Calculated properties

Compound  Symmetry  Case  Theory  Remark  E_f [eV]
intermetallic SrMgIn2Al  #119  neutral vacant aluminum site (VAl), 25-atom host supercell, chemical potentials taken from the elemental phases  HSE06  doubtful: it includes the strain energy of another functional's geometry  1.51
Cu5AsSe6  #12  neutral vacant selenium site (VSe) (site 2 of 2), 36-atom host supercell, chemical potentials taken from the elemental phases  HSE06  doubtful: it includes the strain energy of another functional's geometry  0.16